Calculated properties

According to DFT (r2SCAN), an orthorhombic Li$_2$Rh$_3$Si$_5$(101) slab (space group Ibam) has an E$_{surf}$ of 1.2 J/m².

According to DFT (r2SCAN), an orthorhombic Ga$_3$AlN$_4$(100) slab (space group Pmn2$_1$) has an E$_{surf}$ of 2.1 J/m².

At the r²SCAN+rVV10 level, an orthorhombic AgSi$_2$As$_3$(100) slab (space group Cmc2$_1$) shows an E$_{surf}$ of 0.6 J/m².

According to DFT (r2SCAN), the (110) surface of MoTc4BeSi2 (space group I4/mcm) has an E$_{surf}$ of 2.5 J/m².

According to r²SCAN+rVV10, a monoclinic PbAs$_2$Te$_4$(11$\bar{1}$) slab (space group C2/m) (remark: perhaps lowered by a distortion) has an E$_{surf}$ of 0.3 J/m².

At the DFT-PBEsol level, a tetragonal ScCuGa$_4$(114) slab (space group I4/mmm) shows an E$_{surf}$ of 1.1 J/m².

At the r²SCAN+rVV10 level, ordered Ga0.5Al0.5SiAs(21-30) surface (space group P6_3mc) shows an E$_{surf}$ of 1.2 J/m².

According to DFT (r2SCAN), a hexagonal CuAl$_6$Ge$_2$(21$\bar{3}$1) slab (space group P$\bar{6}$2m) has an E$_{surf}$ of 0.7 J/m².

According to r²SCAN+rVV10, a monoclinic Cs$_5$RbIn$_2$Bi$_2$As$_2$(001) slab (space group C2/m) has an E$_{surf}$ of 0.2 J/m².

According to DFT (r2SCAN), the (110) surface of OsTe2 (space group Pnnm) has an E$_{surf}$ of 1.2 J/m².

At the DFT (r2SCAN) level, the (010) surface of CsNaV2O6 (space group C2/c) shows an E$_{surf}$ of 0.2 J/m².

At the DFT (r2SCAN) level, the (01-12) surface of Mg4Ti3TaN8 (space group R-3m) shows an E$_{surf}$ of 1.3 J/m².

At the DFT (r2SCAN) level, a D022 TaNi$_3$(001) slab (no spin) shows an E$_{surf}$ of 2.8 J/m².

According to r²SCAN+rVV10, a tetragonal Cd$_4$Mn$_5$SbTe$_8$(301) slab (space group I$\bar{4}$m2) has an E$_{surf}$ of 0.5 J/m².

At the DFT (r2SCAN) level, an orthorhombic GaTi$_3$Ge$_3$TaO$_{16}$(010) slab (space group Cmmm) shows an E$_{surf}$ of 1.1 J/m².

At the r²SCAN+rVV10 level, a cubic CsTl$_3$Br$_4$(310) slab (space group Pm$\bar{3}$m) shows an E$_{surf}$ of 0.2 J/m².

At the r²SCAN+U level, an orthorhombic KCuO$_2$(010) slab (space group Pmmm) (remark: may be polar) shows an E$_{surf}$ of 1.2 J/m².

According to DFT (r2SCAN), a monoclinic Cs$_3$Ag(10$\bar{1}$) slab (space group P2$_1$/m) has an E$_{surf}$ of 0.1 J/m².

At the DFT (r2SCAN) level, a tetragonal SiS$_2$(112) slab (space group I$\bar{4}$2d) (remark: may be polar) shows an E$_{surf}$ of 0.5 J/m².

According to DFT (r2SCAN), a tetragonal CaMnSn(001) slab (space group P4/nmm) has an E$_{surf}$ of 0.5 J/m².

According to DFT (r2SCAN), the (010) surface of GeSi (space group P21) has an E$_{surf}$ of 1.3 J/m².

At the DFT (r2SCAN) level, an orthorhombic Sn$_2$SeS(012) slab (space group Pmc2$_1$) shows an E$_{surf}$ of 0.2 J/m².

According to DFT (r2SCAN), the (103) surface of CuAlSi2As4 (space group P-42c) has an E$_{surf}$ of 0.8 J/m².

According to r²SCAN+D4, a rhombohedral GeBr$_2$(01$\bar{1}$5) slab (space group R$\bar{3}$m) (remark: perhaps lowered by a distortion) has an E$_{surf}$ of 0.1 J/m².

According to DFT (r2SCAN), a cubic VIrGe(210) slab (space group F$\bar{4}$3m) (remark: may be polar) has an E$_{surf}$ of 2.4 J/m².

At the DFT (r2SCAN) level, an orthorhombic Sc$_5$Si$_2$S$_3$(001) slab (space group Pmmn) shows an E$_{surf}$ of 0.6 J/m².

According to r²SCAN+rVV10, a rhombohedral KSbO$_3$(0001) slab (space group R$\bar{3}$) has an E$_{surf}$ of 0.4 J/m².

At the DFT (r2SCAN) level, a cubic PbTh$_7$O$_{16}$(110) slab (space group Fm$\bar{3}$m) shows an E$_{surf}$ of 1.3 J/m².

At the DFT (r2SCAN) level, an orthorhombic MgAgAl(101) slab (space group Cmcm) shows an E$_{surf}$ of 1.0 J/m².

According to DFT (r2SCAN), the (010) surface of Zr8Re (space group C2/m) has an E$_{surf}$ of 1.8 J/m².

According to r²SCAN+D4, the (0001) surface of ScSbTe3 (space group R-3) has an E$_{surf}$ of 0.2 J/m².

According to DFT-PBEsol, the (311) surface of Ti2WRe (space group Fm-3m) has an E$_{surf}$ of 2.7 J/m².